In₃Ir₂Sc₃(101̄0) (space group No. 189), 6.4 Å thick film
functional: DFT-PBEsol
work function: 3.70 eV

Al₄ZnTi₅ (space group No. 123), V_Zn⁰ defect, 40-atom supercell
functional: DFT-PBEsol
density of states within about 0.4 eV of the Fermi level: 0.938 states/eV per atom

Fe₁₁Ge₅ (space group No. 221), V_Ge⁰ defect (site 1 of 3), 32-atom supercell
functional: DFT (r2SCAN)
mean outward shift of the defect site's first shell of neighbours: -0.065 Å
largest shift of a host atom: 0.065 Å

In2Ga2AsSb3 (space group P3m1), (11-20) surface, 8.8 Å film
functional: DFT-PBEsol
surface energy: 0.34 J/m2

Zr5Ga3, (101) film, about 7 Å thick, with Si for the outermost Ga
functional: HSE12s
work function: 3.57 eV

SnGa₂La₅ (space group No. 140), Sn_Ga⁰ defect, 32-atom supercell
functional: DFT (r2SCAN)
mean outward shift of the defect site's first shell of neighbours: -0.010 Å
largest shift of a host atom: 0.122 Å

Hf4Zn5GaAl6 (space group Fmmm), middle pair
functional: optB88-vdW
remark: doubtful: the average over energy may be far from the value at the Fermi level itself, and can even change the other way
density of states within about 0.4 eV of the Fermi level: 0.272 states/eV per atom

FrRb2Br3 (space group P-3m1), neutral Fr vacancy, 24-atom cell
functional: DFT (r2SCAN)
mean outward shift of the defect site's first shell of neighbours: 0.149 Å
largest shift of a host atom: 0.149 Å

D022 VAl3 (space group I4/mmm), Rh substituting for Al (site 2 of 2), 1 in 27
functional: hybrid DFT (HSE06)
density of states within about 0.4 eV of the Fermi level: 0.356 states/eV per atom

Zn₅Ag₄ (space group No. 139)
functional: hybrid DFT (HSE06)
calculated band gap: 0.00 eV

VCaO₂ (space group No. 12), Ti_V defect, on 1 of 8 sublattice sites
functional: PBEsol+U
remark: doubtful: the moment doesn't fit the electron count, so bands are partly filled on this k-mesh
net spin moment of the cell: 1.125 μB
largest spin moment on one atom: 2.361 μB

PbSnTi₄Ta₂ (space group No. 5)
functional: DFT (r2SCAN)
mean distance from Ti to its 14 nearest neighbours: 3.074 Å
mean distance from Ta to its 14 nearest neighbours: 3.060 Å

Ra₂TeF₂ (space group No. 139), Sb_Te defect, on 1 of 5 sublattice sites
functional: DFT-PBEsol
net spin moment of the cell: 1 μB

ordered BeGeP₁.₅As₀.₅ (space group No. 5)
functional: DFT (r2SCAN)
calculated widest gap near the Fermi level: 1.036 eV
calculated gap between filled and empty levels: 1.036 eV

silver indium sulfide (space group No. 31), Te_S defect (next to 1 Ag and 3 In), on 1 of 16 sublattice sites
functional: MACE-MPA-0 (machine-learned potential)
substitution energy: 0.25 eV

ordered Hf₀.₅Zr₀.₅TaGe (space group No. 107)
functional: r2SCAN+rVV10+SOC
density of states within about 0.4 eV of the Fermi level: 0.449 states/eV per atom